{"formula": "CeCdPa2O8", "sg": "I-4m2", "xc": "r²SCAN", "in-plane (ab) electron effective mass [m_e]": 18, "effective electron mass in the c direction [m_e]": 24}
{"formula": "monoclinic CdBe2F6", "sg": "C2/c", "xc": "r²SCAN", "electron m* at 9° relative to [10−1] [m_e]": 0.72, "effective electron mass m*e (⊥ to that direction) [m_e]": 0.77}
{"formula": "orthorhombic Na5InO4", "sg": "Pmmn", "xc": "r²SCAN", "electron m* (∥ b) [m_e]": 0.37, "electron mass parallel to the a-axis [m_e]": 0.39, "effective electron mass in the c direction [m_e]": 0.40}
{"formula": "tetragonal FrRbTl2Cl8", "sg": "I-4", "xc": "r2SCAN+rVV10", "in-plane (ab) electron effective mass [m_e]": 0.82, "effective electron mass in the c direction [m_e]": 0.93}
{"formula": "CaNi2RuO6", "sg": "R3", "xc": "r2SCAN+U", "in-plane (ab) electron effective mass [m_e]": 18, "effective electron mass in the c direction [m_e]": 3.9}
{"formula": "hexagonal La3BeCrS7", "sg": "P6_3", "xc": "r²SCAN", "in-plane (ab) electron effective mass [m_e]": 11, "effective electron mass in the c direction [m_e]": 2.2}
{"formula": "CsYSiO4", "sg": "P21/m", "xc": "r²SCAN", "electron m* (∥ b) [m_e]": 0.48, "effective electron mass at 6° to the a direction [m_e]": 0.52, "effective mass of electrons at an angle of 6° to the normal of the ab plane [m_e]": 0.61}
{"formula": "rhombohedral Sr2NCl", "sg": "R-3m", "xc": "r²SCAN", "in-plane (ab) electron effective mass [m_e]": 0.56, "effective electron mass in the c direction [m_e]": 0.55}